Computed values

| Formula | Space group | Case | Method | Remark | Result |
|---|---|---|---|---|---|
| AlI3 on γ-TiAl(110), Al-terminated, precovered with Cl (8.8 nm⁻²) | - | surface cell area 1.37 nm² | rev-vdW-DF2 | this method missed its lab check on clean surfaces; the surface itself rearranges; the layer rearranges into a higher form than its reference, and a lower one may exist; the layer has a lower arrangement that the search missed; the search may have missed a lower arrangement of the layer; may include a further rebuilding of the surface; the layer is metastable | adsorption energy (negative if bound) -1.35 eV |
| a-InGaZnO4 obtained at a quenching rate of 270 K ps⁻¹ | - | Zn atom (neighbours O at 1.93, 1.98, 2.02 and 2.11 Å; nearest metal Ga at 2.75 Å; 2.3 Å from the defect) at interstitial H (charge +1; as a hydroxyl; nearest metals Zn at 2.3 Å, Zn at 2.6 Å, In at 2.7 Å, Ga at 2.7 Å and Zn at 2.7 Å) | r2SCAN ΔSCF | not checked against measurements; a learned potential made the glass; without the cell's charged background, about 0.2 eV higher per unit of positive charge | core-level Zn 2p binding-energy shift (relative to its element's mean in the defect-free film) 0.46 eV |
| amorphous oxide with a metal composition of In:Ga:Zn = 2:3:1 | - | In atom (bonded to 6 O; 2.64 Å from the defect) at interstitial H (charge +1; as a hydroxyl; nearest metals Ga at 2.5 Å, In at 2.6 Å, Ga at 2.7 Å, In at 2.9 Å and Ga at 2.9 Å) | LAK on r2SCAN geometries | such values missed their lab check, which had only other elements; a learned potential made the glass; the sign means little, as η is near 1 | quadrupole coupling C_Q of ¹¹⁵In -345 MHz |
| elementary step CH3C(CH2)CH3* → CH3C(CH2)CH2* + H* on the Al/Cu-terminated η2-CuAl(001) surface, with cell axes ordered b < c < a | - | - | harmonic transition-state theory on RPBE//rev-vdW-DF2 | - | log10 of the forward rate constant in s⁻¹ (200 °C) 3.2; log10 of the forward rate constant in s⁻¹ (300 °C) 5.1; log10 of the forward rate constant in s⁻¹ (400 °C) 6.4; log10 of the backward rate constant in s⁻¹ (300 °C, per site at unit coverages) 3.6; log10 of the reaction probability per collision from the gas (300 °C) -10.9 |
| SiO2/Si3N4 interface | - | Si atom (bonded to 4 N at 1.67 to 1.90 Å; 3.3 Å from the defect's centre; 2.4 Å into the amorphous Si3N4 from the interface) at a Si dangling bond (backed by three N) with Al in place of the Si (charge +2; 1.4 Å into the amorphous Si3N4 from the interface) in a stack | HSE06 hybrid DFT | one small model of the interface; atoms move off their sites | intrinsic-atomic-orbital (IAO) charge of Si (ground state) 1.45 e |
| diffusion of the interstitial O along the coincidence interface of C54 TiSi2(001) with N-terminated wurtzite AlN(000-1) | - | 4:9 surface cell match, 0.1° rotation, AlN strained by 2.5% and 1.9%, a < b < c setting | DFT (PBEsol) | the same calculation in r2SCAN missed its lab check; an idealized interface | migration barrier (along [110]) 1.55 eV; migration barrier (in the plane, perpendicular to [110]) 1.55 eV; migration barrier in the easiest direction minus the bulk's 1.19 eV; migration barrier in the easiest direction minus the bulk's, plus the segregation energy -1.55 eV |
| 3C-SiC | F-43m | C on Si's site next to interstitial H, 3C polytype, charge +1, C3v symmetry, local vibrational mode: the 4th highest of 4, mostly of atoms other than the defect's H and C, in a phonon gap | r2SCAN meta-GGA | its lab check passed, but had no case like this | isotope shift of the harmonic wavenumber (¹³C in place of ¹²C at the defect's C) -1.1 cm-1 |
| a shorted capacitor of polar (Pca21) Hf0.5Zr0.5O2 (111) between Pt(111) electrodes | - | 6 cation planes thick, ordered alloy, fcc Pt strained to fit the film, abrupt single-domain model, polarization counted from cubic fluorite, with 1 O added for each outermost cation at its top interface, polarized away from the top interface | RPBE on r2SCAN+rVV10 geometries | not checked against measurements; an electrode reconstructed; an electrode reconstructed in the reference capacitor | shift of the top interface's electron barrier from the stoichiometric interface's 0.60 eV |
| interstitial hydrogen in amorphous indium silicon oxide (In:Si = 14:1) | - | sample mean | HSE06 + transition-state theory with r2SCAN prefactors | a learned potential made the glass; the activation energy is too high, to judge by measurements on In-Ga-Zn oxides | activation energy of the defect's diffusivity (charge +1, 100 to 400 °C) 1.21 eV |
| Ru_4/GaN(10-10) (clean surface) | - | lowest-energy flat-lying configuration | r2SCAN+rVV10 | - | net Bader charge on the cluster 0.34 e; net Hirshfeld spin moment on the cluster 0.1 μB |
| cubic ZnS (F-43m) with I/(I+S) = 1.56% (4.0×10²⁰ cm⁻³) | - | neutral dopants on a regular lattice, r2SCAN cell of the dopant-free crystal, SOC off | TASK on r2SCAN geometries | the same calculation in HSE06 missed its lab check | Fermi level above the valence band edge 4.402 eV; rise of the absorption edge 0.645 eV; optical effective mass of the electrons 0.403 m_e; unscreened plasma energy 1.17 eV |
| monolayer of NbOI2-type TaOClI (Cl and I on alternate bridges, with the metals paired across Cl) | - | energy-minimized from a polar starting model | DFT (PBEsol) | not checked against measurements; it has no polar well | lattice constant along the metal-oxygen chain axis 3.852 Å; lattice constant along the halogen-bridged axis 7.097 Å; thickness between its outer atomic planes 3.90 Å; metal dimerization (long minus short metal-metal distance across the halogen bridges) 1.283 Å |
| silicon (amorphous, hydrogenated, 10 at.% H, cell formula H12Si108) | - | reaction Si-H + NH3 → Si-NH2 + H2 of one molecule with one Si-H bond, at one representative 1.5 Å bond, attacked Si with bond lengths Si–H 1.50 Å and Si–Si 2.33, 2.35 and 2.48 Å, leaving H bonded to 1 Si | r2SCAN+rVV10 | a learned potential made the glass | calculated gap of the cell at Γ (before the molecule comes) 1.17 eV; calculated gap of the cell at Γ (in the product) 1.16 eV |
| adsorbate-free (10-10) surface of wurtzite-type ZnO | - | reaction SiCl3* → SiCl2* + Cl* (further dissociation; following Si2Cl6 → SiCl3* + SiCl3*; the grafted Si is bonded to one O of the surface; SiCl3 = trichlorosilyl), 1.34 nm² surface cell | ωB97M-V//r2SCAN+rVV10 | not checked against measurements | reaction energy -0.71 eV |
| threefold-coordinated Si with two O and one Ge neighbours near the SiO2/Ge(001) interface | - | 1.1 Å into the amorphous SiO2 from interface 2, total charge 0, reaction: Si• + NH3 → Si-NH2 + H | r2SCAN+rVV10 + transition-state theory with a kT/h prefactor | one path at one site in one model; the bonds that change differ from those named; the released atom ends up bonded, not free; the products have a lower arrangement; not checked against measurements | log10 of the zero-point-corrected reverse rate per second (at 125 °C) 9.9; log10 of the zero-point-corrected reverse rate per second (at 400 °C) 11.4 |
| layered hexagonal (held flat) AlN with Y on 8.33% of the cation sites | - | clamped to the wurtzite phase's (0001) plane at 0% biaxial strain, one quasi-random Al44Y4N48 cell | HSE06 on r2SCAN+rVV10 geometries | not checked against measurements | highest filled level relative to the wurtzite film's (aligned at the anions) 1.24 eV; lowest empty level relative to the wurtzite film's (aligned at the anions) 0.10 eV |